DFT results

Task: estimate the LAK on r2SCAN geometries result for an In atom (bonded to 5 O; to 6 O without the defect; 3.64 Å from the defect) at interstitial H (charge +1; as a hydroxyl; nearest metals Zn at 2.3 Å, In at 2.5 Å, In at 2.6 Å, Ga at 2.8 Å and Zn at 3.0 Å) in InGaZnO4 (amorphous) (remark: such values missed their lab check, which had only other elements; a learned potential made the glass).
Answer: C_Q(¹¹⁵In) 282 MHz